Computed values

r²SCAN predicts that ordered Ba0.5Ca0.5As in P-62m has a cell volume per atom of 31.5 Å³ per atom.
BLYP predicts that Sn4Ge3Si3 in Imm2 (remark: doubtful: it includes the strain energy of another functional's geometry) has an E_f of 0.16 eV/atom.
PBEsol predicts that a neutral C vacancy (site 3 of 3) in Hf3Ti2C5 in Immm (30-atom cell) has an electronic density of states near the Fermi level (within about 0.4 eV) of 0.197 states/eV per atom.
PBEsol gives a (10-10) slab of Ti-Ta compound Ti5Ta in P-62m (film thickness 13.0 Å) a work function Φ of 3.29 eV.
r2SCAN+rVV10 gives Ni substituting for Al in β-Al2TiO5 in Cmcm (1 in 12) a calculated energy gap between occupied and unoccupied states of 0.657 eV.
r2SCAN+rVV10 predicts that the (11-20) surface of LaNiO6I in P312 (5.2 Å film) (remark: doubtful: it includes the strain energy of another functional's geometry) has a specific surface energy of 1.25 J m-2.
r²SCAN gives a (11-20) film of Li2TlAsI6 (about 11 Å thick (on the ordered crystal's own axes), with Br for the outermost I) (remark: doubtful: a label or description may not fit the structure that was computed) a CBM depth below vacuum of 4.39 eV.
r²SCAN predicts that a (110) slab of Ba-Mg-Pt compound Ba2Mg3Pt2 in C2/m (film thickness 12.0 Å) has a nearest-neighbor distance averaged over all atoms of 2.805 Å, a distance between the top and bottom atomic planes of the slab of 11.26 Å and a separation of the closest pair of atoms of 2.621 Å.
PET-OMat-S (machine-learned potential) predicts that Cs2HgSnTe4 (cesium mercury tin telluride) in I-42m has a modulus of rigidity (Hill average) of 5.17 GPa, a polycrystalline Young's modulus (Hill) of 13.67 GPa, an elastic stiffness constant C11 of 19.62 GPa, an elastic stiffness constant C12 of 8.83 GPa, an elastic stiffness constant C13 of 5.74 GPa and an elastic stiffness constant C33 of 38.35 GPa.
LDA predicts that Sb_Te in a sheet of ZrTeS4 (1 out of 6) (remark: doubtful: it includes the strain energy of another functional's geometry) has a ΔE_sub of -0.55 eV.
r²SCAN predicts that As_In^{0} (site 1 of 2) in InGa2N2As in P3m1 (supercell of 48 atoms) (remark: doubtful) has a total spin moment per cell of 0.000 μB.
r²SCAN gives a neutral Co vacancy in Be4CoAl in F-43m (48-atom cell) an average outward relaxation of the first-neighbor shell around the defect of 0.031 Å and a maximum atomic displacement in the host lattice of 0.047 Å.
HSE06 gives a (100) slab of D022 TaNi3 (film thickness 7.2 Å) (remark: doubtful: it includes the strain energy of another functional's geometry) a specific surface energy of 2.94 J m-2.
r2SCAN+SOC gives Sn_Ir^{0} (4-fold site) in Ba-Ir-Ga-Sn compound BaIr2GaSn in P4/nmm (30-atom supercell, referenced to the pure elements) (remark: doubtful: it includes the strain energy of another functional's geometry) an energy of formation of 1.13 eV.
r²SCAN gives the Ti-Fe-Co compound Ti12Fe3Co in C2/m an average bond length from Fe to its 8 closest atoms of 2.575 Å and an average bond length from Co to its 8 closest atoms of 2.595 Å.
r²SCAN gives C_N in filled β-Mn-type Mo3Pd2N (1 out of 4) an electronic density of states near the Fermi level (within about 0.4 eV) of 0.567 states/eV per atom.
HSE06 gives a (001) slab of RuBiO4 (ruthenium bismuth oxide) in P2_1/c (film thickness 7.3 Å) a VBM depth below vacuum of 5.50 eV.
HSE06 predicts that a (101) slab of Hf4SiP in P4/mcc (film thickness 8.1 Å) (remark: doubtful: it includes the strain energy of another functional's geometry) has a specific surface energy of 2.24 J m-2.
r²SCAN predicts that a (001) slab of TlCdBr3 (thallium cadmium bromide) in Pnma (film thickness 7.6 Å) has a VBM depth below vacuum of 6.70 eV.
r²SCAN predicts that the Cu-Al compound Cu4Al in P-3m1 has an a of 2.623 Å, a length of lattice vector c of 20.39 Å, a theoretical density of 7.681 g/cm^3, a nearest-neighbor distance averaged over all atoms of 2.536 Å and a separation of the closest pair of atoms of 2.527 Å.
r²SCAN gives Ag substituting for Si in ThSi2-type YSi2 in I41/amd (12.5% Ag) an a of 4.091 Å, a length of lattice vector c of 13.97 Å, a mean distance between the dopant and its 3 nearest neighbours of 2.378 Å and a relative change in mean atomic volume of 1.529 %.
OFR2 gives v_Se^{0} (site 2 of 4) in HfSnPt2Se8 (hafnium tin platinum selenide) in C2/m (24-atom supercell, referenced to the pure elements) (remark: doubtful: it includes the strain energy of another functional's geometry) an energy of formation of 1.95 eV.
r²SCAN gives a (10-10) slab of Ca-Pt-In compound Ca3Pt2In3 in P-62m (film thickness 12.7 Å) a work function Φ of 2.95 eV.
PBEsol predicts that Ca3Ag3As2P in P-62m has a calculated band gap of 0.00 eV.
r²SCAN predicts that Va_Zr^{0} (site 1 of 4) in Zr4VCN4 in P1 (supercell of 30 atoms) has an electronic density of states near the Fermi level (within about 0.4 eV) of 0.326 states/eV per atom.
PBEsol predicts that v_Cu^{0} in AgCu2Cl4 (silver copper chloride) in P-42m (supercell of 28 atoms) has an electronic density of states near the Fermi level (within about 0.4 eV) of 0.960 states/eV per atom, a spin polarisation near the Fermi level of -18.93 %, a total spin moment per cell of 3.199 μB and a maximum local spin moment of 0.261 μB.
r²SCAN predicts that the Nb-Ru-Co compound Nb2RuCo3 in P6_3/mmc has an a of 4.768 Å and a length of lattice vector c of 8.230 Å.
PBEsol predicts that ordered Rb0.5K1.5CdSn in Pm has a calculated energy gap between occupied and unoccupied states of 0.052 eV.
HSE06 predicts that Ga substituting for Zn (14-fold site) in Rh3NiZn4 in P4/mmm (12.5% Ga) has an electronic density of states near the Fermi level (within about 0.4 eV) of 0.316 states/eV per atom.
HSE06 gives a (110) film of Zr-Ag compound Zr3Ag5 (t ≈ 7 Å, outermost Ag atoms replaced with Zn) a calculated band gap of 0.00 eV.
MS-B86bl gives Zn_Nb (site 1 of 3) in 4H-NbSe2 in P-6m2 (Zn doping level: 25%) an electronic density of states near the Fermi level (within about 0.4 eV) of 0.617 states/eV per atom.
r²SCAN gives Ga_In (next to 4 As) in In5AlP4As2 in P-4m2 (1 out of 20) a ΔE_sub of -0.13 eV.